Computed values

β-silicon carbide, barium on the carbon site, defect charge of +4 by r²SCAN → distance of the barium atom from its nominal lattice position 0.00 Å
cubic carbon [Fd-3m], barium on a lattice site, neutral charge state by r²SCAN → distance of the barium atom from its nominal lattice position 0.32 Å